Simulation summary

crystal & system & functional & remark & result \\
\hline
surface-hydroxylated m-HfO2(-111) (2.3 OH_t and 2.3 OH_br per nm²) & Mo atom (in Cl4Mo; bonded to 4 Cl, and to 2 O of the surface) of the adsorbed product of the step O-H* + MoCl5 → O-MoCl4* + HCl, adsorption density 0.76 nm⁻² & r2SCAN on r2SCAN+rVV10 geometries & the product may have lower forms & Bader charge of Mo (ground state) 2.25 e; Bader charge of Mo (with the core hole, counting its charge) 1.98 e; local spin moment of Mo (ground state) 0.84 μB; local spin moment of Mo (with the core hole) 0.73 μB; adsorbate's gain of Bader electrons with the core hole (which overstates the charge transfer) 0.59 \\
bare Mo(110) & surface Mo atom (bonded to 10 Mo, and to F of the adsorbate; level with the adsorbate-free surface's top heavy atom; one of 7 alike) beside the adsorbed product of the step WF4* → WF3* + F* (earlier: WF6 dissociates at its bond to F, then the fragment gives F to the face), coverage 0.89 per nm² & r2SCAN on r2SCAN+rVV10 geometries & the product may have lower forms & Bader charge of Mo (ground state) 0.17 e; Bader charge of Mo (with the core hole, counting its charge) -0.25 e; range of the initial-state Mo 3d5/2 shifts over the like atoms (highest less lowest) 0.26 eV \\
bare MgO(100) & Mo atom (bonded to 2 O and 2 Cl, and to O of the surface) of intact adsorbed MoO2Cl2, coverage 0.71 per nm² & r2SCAN on r2SCAN+rVV10 geometries & a bond of the surface opens & Bader charge of Mo (ground state) 2.54 e \\
an extra Mo atom in amorphous Ti47N33O20 & relaxed from the largest voids, mean over sites & DFT (r2SCAN) & a learned potential made the glass & Bader charge of Mo (at the easiest hop's saddle) 0.77 e; Bader volume of Mo (at the easiest hop's saddle) 16.9 Å³; magnetic moment of Mo (at the easiest hop's saddle) 0.2 μB; distance from Mo to its nearest atom (at the easiest hop's saddle) 1.99 Å \\